Q: What does DFT-PBEsol give for an atomic N adsorbate on the (111)-oriented surface of Ir in #225 (unreconstructed stepped (332), B-step geometry (close-packed, triangular microfacet), terraces of 12.5 Å, N adsorbed at the step at one per 8.1 Å, bonded Ir: 1 on the terrace, 1 at the step edge, 2 at the step foot) (remark: not checked against measurements; on a coarse k-mesh; may be a saddle)?
A: The relative energy (lowest-energy step site set to zero) is 0.91 eV.

Q: What does HSE06-D3(BJ)//r²SCAN+rVV10 give for the etch step CH3Cl(g) → CH3 (on 1 As) + Cl (on 1 Ga) (CH3Cl breaking its C-Cl bond) on clean (110) facet of GaAs (1.35 nm² slab model) (remark: not checked against measurements)?
A: The ΔE_ads prior to reaction (< 0 when bound) is -0.57 eV and the ΔE_rxn from isolated reactants to product is -1.57 eV.

Q: What does rev-vdW-DF2 on r²SCAN+rVV10 geometries give for one H2 molecule in ZrSiO4 glass (at one cell's bottleneck, in a ring of 3 Zr, 3 Si and 6 O atoms, centred 1.27 Å from the nearest atom of the undisturbed glass, closest contact H to O 1.94 Å) (remark: not checked against measurements; a learned potential made the glass; bonds of the glass change)?
A: The activation energy for permeation, from the gas phase to the top of the easiest path through the glass is 1.53 eV and the diffusion activation energy E_D (maximum along the most favourable pathway through the glass, measured from the most stable site) is 1.51 eV.

Task: estimate the PBEsol ΔSCF on r²SCAN geometries result for C on O's site next to La on Zr's site in monoclinic ZrO2 in P21/c (charge +3, on the O site with 3 Zr at 2.05 to 2.16 Å, atom: Zr with 6 O at 2.09 to 2.22 Å and 1 C at 2.47 Å, 2.3 Å from the defect) (remark: such values missed their lab check, which had only other elements).
Answer: ΔE_B(Zr 3d) relative to the perfect crystal 0.49 eV

Task: estimate the DFT (LDA) result for Pca2₁ ZrO2 with Sr on 6.25% and Nb on 12.5% of the cation sites (no applied stress, one quasirandom Zr26Nb4Sr2O64 supercell, single-domain homogeneous reversal by way of the T phase (P4_2/nmc)) (remark: the same calculation in r2SCAN+rVV10 missed its lab check; the tetragonal structure is distorted; real films switch at far lower fields).
Answer: intrinsic coercive field from the maximum slope of the switching path, forward 6.4 MV/cm and intrinsic coercive field from the maximum slope of the switching path, backward 10.2 MV/cm

Q: What does PBEsol ΔSCF on r²SCAN+rVV10 geometries give for an F atom (in F5Mo; bonded to Mo; one of 3 alike) of reacted MoF6 (split into F5MoO (with O from the slab, on Zn) and F (on Zn)) on fluorinated wurtzite ZnO(10-10) (F coverage 11.9 nm⁻²) (at a coverage of 0.75/nm²) (remark: not checked against measurements; the surface is metastable, as it has a lower form; other products may be lower; less sure, as electrons probably drifted into a level that the hole pulls down)?
A: The E_B(F 1s) − E_B(F 1s, F bonded to Mo in MoF6 gas) is -1.30 eV.

Task: estimate the r²SCAN-D4/SMD//B3LYP-D4 with 12 explicit outer waters result for the dissociation of aqueous [Pd(C2H7NO)(H2O)2]²⁺ into [Pd(C2H6NO)(H2O)2]⁺ and H⁺ (ligand, in any protonation state: ethanolamine) (remark: the same calculation in ωB97M-V/SMD missed its lab check; the method's mean absolute error on like measurements is 2.6 log units).
Answer: negative base-10 logarithm of the acid dissociation constant at 25 °C -1.6

Q: What does HSE06 (partly with r²SCAN force constants) + T-matrix give for W on Al's site in wurtzite AlN in P63mc (charge +2, 1 unpaired electron) (remark: not checked against measurements; the defect's scattering is probably a little low; a charged defect's resonance can depend on the cell's size; leaves out scattering by the defect's spin or reorientation; from a small supercell, whose images affect the defect strongly; the force constants are rough)?
A: The lowest-lying phonon scattering resonance frequency, phase-shift derived, sharp or broad is 2.6 THz.

Task: estimate the DFT-PBEsol result for the amorphous phase of W48Si12C40 (rapidly cooled from the liquid state) (remark: some light atoms bonded to each other; a learned potential made the glass).
Answer: representative Si-to-nearest-Si distance 2.61 Å, Si-to-closest-C separation (typ.) 2.01 Å, Si-to-closest-W separation (typ.) 2.51 Å, representative C-to-nearest-C distance 2.75 Å, C-to-closest-W separation (typ.) 2.07 Å and representative W-to-nearest-W distance 2.76 Å

Q: What does detailed balance with unit sticking on optB88-vdW//rev-vdW-DF2 give for SiBr3I on a C54 TiSi2(131) surface terminated by both Si and Ti atoms (indexed with a < b < c) (remark: the same calculation in rev-vdW-DF2 missed its lab check on binding energies; an adsorbate has partly split; some starts fell apart, so it may be short-lived)?
A: The lg(k_des/s⁻¹) at T = 200 °C is -10.1, the lg(k_des/s⁻¹) at T = 300 °C is -5.5 and the lg(k_des/s⁻¹) at T = 400 °C is -2.3.

Q: What does DFT-r2SCAN give for a Sb substitutional on Al in rhombohedral perovskite LaAlO3 (charge 0, atom: O with 1 Al at 1.80 Å, 1 Sb at 2.18 Å and 4 La at 2.37 to 3.22 Å, 2.2 Å from the defect)?
A: The QTAIM atomic charge of O in the ground state is -1.46 e and the Δq_Bader(O) relative to the pristine bulk is 0.09 e.

Q: What does r²SCAN with a full core hole give for an O atom (of a hydroxyl; neighbours Ga at 1.91 Å (which has 4 O), Ga at 1.95 Å (5 O); H at 0.992 Å; 0.99 Å from the defect) at interstitial H (charge +1; as a hydroxyl; nearest metals Ga at 2.3 Å, Ga at 2.5 Å, Ga at 2.6 Å, Ga at 2.7 Å and Ga at 2.9 Å) in amorphous In-Ga oxide (In:Ga = 1:5) (1 eV broadening, energy scale calibrated to ZnO's measured peak) (remark: such values missed their lab check; a learned potential made the glass)?
A: The photon energy at which the O K-edge absorption cross section first reaches 0.25 Mb is 534.22 eV, the E_centroid (O K-edge XAS, 528–548 eV) is 539.89 eV, the O K-edge XAS peak position (1st of 3 peaks) is 535.8 eV, the O K-edge photoabsorption peak location (no. 2 of 3) is 538.4 eV and the position of the 3rd of 3 oxygen K-edge X-ray absorption peaks is 541.3 eV.

Task: estimate the DFT-r2SCAN result for Pca2₁ Hf0.5Zr0.5O2 with Sr on 3.12% and W on 3.12% of the cation sites (no applied stress, random alloy modelled by one Hf15Zr15SrWO64 SQS, single-domain, axis convention: 1 the longest axis, 3 parallel to P on the fluorite-referenced branch) (remark: not checked against measurements).
Answer: 33 component of the piezoelectric stress tensor e -1.66 C/m2, 31 component of the piezoelectric stress tensor e -2.74 C/m2, 32 component of the piezoelectric stress tensor e -1.86 C/m2, 15 component of the piezoelectric stress tensor e -0.41 C/m2 and 24 component of the piezoelectric stress tensor e 0.67 C/m2

Task: estimate the r²SCAN ΔSCF on HSE06 geometries result for a Si atom (bonded to 1 H at 1.51 Å, 1 O at 1.67 Å and 2 Si at 2.34 to 2.37 Å; bonded to the added H; 0.5 Å into the Si from the interface) at an O vacancy with added 2 H (charge 0; at the interface) in a stack of HfO2 on Si(001) (remark: atoms' shifts narrowly missed their lab check; one small model of the interface; the frozen core made Si's shifts 12% too large in test molecules).
Answer: Si 2p core-level shift relative to the same atom in the defect-free structure -0.63 eV

Task: estimate the DFT-HSE06 result for Si on Al's site next to Zr on Al's site in alpha-Al2O3 in R-3c (charge -1, spin 1/2, about C1 symmetry, nucleus: O with 4 Al at 1.88 to 1.97 Å, 3.42 Å from the atom with the most spin) (remark: this charge is never the stable one).
Answer: a_iso(¹⁷O) -18.2 MHz, axial component of the ¹⁷O hyperfine tensor, (A∥ − A_iso)/2 -1.45 MHz, ¹⁷O quadrupole coupling constant 2.30 MHz, asymmetry parameter of the electric-field-gradient (EFG) tensor 0.71, Voronoi atomic spin population ρ 0.022 electrons and s-orbital spin population in the atom's PAW sphere 0.002 electrons

Task: estimate the HSE06+D3(BJ)//r²SCAN+rVV10 result for Mg_4 on clean GaN(10-10) (not reacted with the substrate) (remark: the same calculation in r2SCAN+rVV10 missed its lab check).
Answer: E(heaped or upright) − E(flat-lying) 0.19 eV